Computed values

## F4 In2 Pb1 (I4/mmm)
LDA results
elastic constant C<sub>12</sub>: 39.64 GPa
elastic constant C<sub>13</sub>: 26.49 GPa
elastic constant C<sub>33</sub>: 45.98 GPa
elastic constant C<sub>44</sub>: 20.70 GPa
VRH Poisson's ratio: 0.303

## Co1 Cu1 Rh1 Ti1 (F-43m)
r²SCAN results
elastic constant C<sub>12</sub>: 167.4 GPa
elastic constant C<sub>44</sub>: 101.3 GPa
largest on-site spin moment: 1.304 Bohr magnetons
VRH Poisson's ratio: 0.362